Computed values

| Formula | Space group | Functional | Remark | Enthalpy of formation [eV/atom] |
|---|---|---|---|---|
| Ga2AlAs3 | No. 21 | PET-MAD-S 1.6+D3(BJ) (machine-learned potential) | - | -0.49 |
| Ba2SrIn2As2P2 | No. 8 | r2SCAN+D3(BJ)-ATM+SOC | doubtful: it includes the strain energy of another functional's geometry | -1.03 |
| ZrTaZn | Imma | DFT-PBEsol | - | -0.06 |
| SnPS3 | No. 148 | r2SCAN+rVV10 | - | -0.43 |
| Ga2AlSbAs2 | Cm | DFT-PBEsol | - | -0.26 |
| ZrCr2SiC4 | No. 156 | MACE-MPA-0 (machine-learned potential) | - | 0.26 |
| Zn5Hg2S6Se | No. 44 | DFT-r2SCAN | - | -0.75 |
| ScZr3C | Pm-3m | SOGGA11 | - | -0.42 |
| BaMgPH | No. 156 | DFT-r2SCAN | - | -0.96 |
| LiPtGa | No. 194 | optB88-vdW | - | -0.72 |
| Hf3S4Se2 | No. 156 | rVV10 | - | -1.56 |
| BeCd3Te3S | Cm | DFT-r2SCAN | - | -0.60 |